Calculated properties

compound  symmetry  functional  remark  result  lab value
HfSe₂  Pca2₁  r2SCAN meta-GGA  -  volumetric mass density 8.175 g/cm3; mean nearest-neighbour (NN) spacing 2.637 angstrom; a-axis length 6.663 angstrom; cell parameter along the b axis 6.356 angstrom; cell parameter along the c axis 6.455 angstrom; mean radius of the first coordination shell around the selenium site 2.739 angstrom  HfSe2 (P-3m1): density = 7.46 g/cm³
W₂NiPt  Cmcm  r2SCAN meta-GGA  -  density of electronic states g(E) within roughly 0.4 eV on either side of the Fermi level 0.778 states/eV per atom; total-energy difference E − E(ordered Pmmm) 14.08 meV per atom  -
TiAgCo₂  P4/mmm  r2SCAN meta-GGA  doubtful  total magnetic moment per atom 0.23 μB per atom  -
Ir₃GaC  Pm-3m  BLYP  -  cell volume per atom 14.5 Å^3/atom  -